When CoNiCu4Al4 in Cm is calculated with PBEsol, the volume per atom is 12.9 A^3/atom.
When InKCl3 in R3, rhombohedral is calculated with HSE06, the length of lattice vector a is 7.588 Å, the c-axis lattice parameter is 19.65 Å, the crystallographic density D_x is 2.646 g/cc and the average nearest-neighbor distance is 2.713 Å.
We ran PBEsol on wolframite-type InVO4 in P2/c (remark: doubtful) and found that its m_e* is 2.44 m0.
When NiSrF4 in Cmcm, orthorhombic (lattice parameters set to SrHgF4 values) is calculated with HSE06, the maximum spin magnetic moment on a single atom is 1.845 μB.
We ran EAM (force field) on Ni2Pt2Co3Pd3 in P4mm, tetragonal and found that its bulk modulus B_0 is 195 GPa.
We ran rev-vdW-DF2 on SnTi4C2Se in P-6m2, hexagonal (at a pressure of 20 GPa) and found that its calculated band-gap energy is 0.00 eV.
When BaRhO3 in P63/mmc is calculated with TPSS, the reflectance R at λ = 589 nm is 19.43 %, the refractive index at 589 nm is 2.559, the imaginary part of the refractive index at 589 nm is 0.194 and the refractive index at 193 nm is 1.569.
We ran HSE06 on K2TeBrCl5 in I4mm, tetragonal (uniaxially strained by -2.4% along [100]) and found that its calculated E_g (direct) is 3.381 eV, its strain energy per atom is 0.651 meV per atom and its uniaxial stress σ (positive in tension) is -0.431 GPa.